First-principles data

formula & system & method & remark & smallest bond length d(Ru–Ru) [Å] & max. Ru-Ru bond distance [Å] & bond length between surface Ru and adsorbate N [Å] \\
\hline
clean Ru(0001) & surface Ru atom (bonded to 9 Ru, and to N of the adsorbate; 0.1 Å above the adsorbate-free surface's top heavy atom; one of 4 alike) beside reacted Ta(NMe2)5 (split into C8H24N4Ta (on Ru) and C2H6N (on Ru)), adsorption density 0.99 nm⁻² & r2SCAN+rVV10 & other products may be lower & 2.65 & 2.77 & 2.25 \\